Calculated properties

Compound, Space group, Theory, E_f [eV atom⁻¹]
orthorhombic EuNiIn2, "Cmcm, #63", DFT-PBE, -0.4
trigonal W2Ir6B, "P-3m1, #164", DFT-r2SCAN, -0.1
monoclinic RbAlGeO4, "Cc, #9", DFT-PBE, -2.2
cubic CsCaCeF6, "F-43m, #216", r²SCAN+U, -4.0
BaPdO2, P4/mmm, DFT-HSE06, -1.6
Heusler NdAu2In, -, r²SCAN+rVV10, -0.8
trigonal Cs2PtHg, "P-3m1, #164", DFT-PBE, -0.2
orthorhombic Fe3WN4, "Pmn21, #31", r²SCAN+rVV10, -0.2
La3ScO6, R-3, DFT-HSE06, -3.6
cubic FeCoP, "F-43m, #216", DFT-r2SCAN, -0.3
orthorhombic ZrFe3CoP2, "Amm2, #38", DFT-r2SCAN, -0.7
Pt2CuZn, P4/mmm, DFT-r2SCAN, -0.4